{"formula": "BCl3/Si(100) adsorption system, bare p(2×2) substrate with buckled dimers", "case": "0.85 intact molecules per nm²", "xc": "r2SCAN+rVV10", "remark": "at best metastable, as a reacted form is lower in r2SCAN+rVV10", "deformation energy of the surface [eV]": 0.15, "deformation energy of the adsorbate [eV]": 1.29, "interaction energy of the deformed adsorbate and surface [eV]": -2.55, "nonlocal dispersion term of the adsorption energy [eV]": -0.29, "zero-point energy change on adsorption [eV]": -0.01, "highest harmonic wavenumber of the adsorbate [cm-1]": 726}
{"formula": "amorphous oxide with a metal composition of In:Ga:Zn = 3:1:2", "case": "36 In atoms, quenched structure 4, no defects", "xc": "r2SCAN with semicore states", "remark": "such values missed their lab check, which had only other elements; a learned potential made the glass", "mean size of the quadrupole coupling C_Q of ¹¹⁵In (over all) [MHz]": 240, "mean size of the quadrupole coupling C_Q of ¹¹⁵In (over the 16 bonded to 5 O) [MHz]": 266, "mean size of the quadrupole coupling C_Q of ¹¹⁵In (over the 19 bonded to 6 O) [MHz]": 210}
{"formula": "amorphous oxide of In and Ga in the atomic ratio 1:5", "case": "O atom (bonded to 1 In and 2 Ga; 2.67 Å from the defect) at an O vacancy (charge 0; the missing O was bonded to 4 Ga; nearest metals Ga at 1.3 Å, Ga at 1.6 Å, Ga at 2.3 Å, Ga at 2.3 Å and Ga at 3.4 Å)", "xc": "r²SCAN", "remark": "not checked against measurements; a learned potential made the glass; with the core hole its sign may differ", "initial-state O 1s binding-energy shift (relative to its element's mean in the defect-free film) [eV]": -0.47, "initial-state O 1s binding-energy shift (relative to the same atom without the defect) [eV]": 0.24}
{"formula": "CF(ads) on Ir(211)", "xc": "rev-vdW-DF2", "remark": "this method missed its lab check", "formation energy (against CH4(g), HF(g) and H2(g)) [eV]": 1.07}
{"formula": "reaction of the SiGe oxide model cluster Ge(OH)3-OSiH3 with HF and H3O⁺ in water that breaks the Ge–O bond", "case": "associative mechanism, 3 additional explicit waters, preformed etchant complex at 1 mol/L", "xc": "ωB97M-V/C-PCM//B3LYP-D4", "remark": "this method missed its lab check; the change with temperature is unreliable", "log10 of the Eyring rate per bond in s⁻¹ (80 °C, 1 mol/L of preassociated etchant)": 4.5}
{"formula": "the reaction MoHO2Cl* + H* → MoO2Cl* + H2* on Mo(110)", "xc": "RPBE//rev-vdW-DF2", "activation barrier from the separately adsorbed reactants [eV]": 1.49}
{"formula": "adlayer of Me-amd on Ni-terminated δ-Ni2Si(100) (axes b < a < c)", "case": "1.05 nm² cell, Me-amd: N,N'-dimethylacetamidinate", "xc": "optB88-vdW//rev-vdW-DF2", "remark": "not checked against measurements", "mean formation energy per adsorbate (1.0 per nm², against CH4(g), NH3(g) and H2(g)) [eV]": 2.79, "mean formation energy per adsorbate (1.9 per nm², against CH4(g), NH3(g) and H2(g)) [eV]": 2.74, "mean formation energy per adsorbate (2.9 per nm², against CH4(g), NH3(g) and H2(g)) [eV]": 2.72, "mean formation energy per adsorbate (3.8 per nm², against CH4(g), NH3(g) and H2(g)) [eV]": 2.89}
{"formula": "the gas-phase ion-pair formation e⁻ + MoH2Cl4 → MoH2Cl3⁺ (rearranged) + Cl⁻ + e⁻", "xc": "CCSD(T)//ωB97X-D3(BJ)", "remark": "not checked against measurements; some of this molecule's thresholds have a large triples correction; the neutral has a lower form", "thermochemical threshold energy at 0 K [eV]": 6.89}